* a-SiO₂ slab with 4.1 surface OH per nm², tricarbonyl(trimethylenemethane)ruthenium adsorbed on a full inhibitor layer of butylphosphonic acid (bound by BuPO3H2 + OH* → PC4H10O3* + H2O; 3.4 per nm²), 1.45 nm² supercell: transition-state theory on r²SCAN+rVV10 (remark: not checked against measurements; one patch of a glass that a learned potential made; the slab has a lower form; with estimated vibrations) Arrhenius activation energy for molecular desorption (250 °C) 0.55 eV, log10 A (s⁻¹), molecular desorption, 250 °C 17.6, log10 of the rate coefficient for molecular desorption in s⁻¹ at 150 °C 11.0, log10 of the rate coefficient for molecular desorption in s⁻¹ at 250 °C 12.3